Calculated properties

- amorphous InGaZnO₄ (a-InGaZnO₄), Zn atom (bonded to 4 O; 3.31 Å from the defect) at an O vacancy holding one H (charge +1; as H on metal; the missing O was bonded to 1 In and 2 Ga; nearest metals Ga at 1.9 Å, Ga at 2.1 Å, In at 2.3 Å, Zn at 2.8 Å and Zn at 3.1 Å): r²SCAN (remark: such values missed their lab check; a learned potential made the glass; includes a lasting rearrangement of the glass) quadrupole coupling C_Q of ⁶⁷Zn 25.1 MHz, field-gradient asymmetry η 0.47
- amorphous gallium zinc oxide with an atomic Ga:Zn ratio of 1:2, Zn atom (bonded to 4 O at 1.89 to 2.24 Å), sample 2, generated by quenching, no defect introduced: r2SCAN with semicore states (remark: such values missed their lab check; a learned potential made the glass) quadrupole coupling C_Q of ⁶⁷Zn 34.6 MHz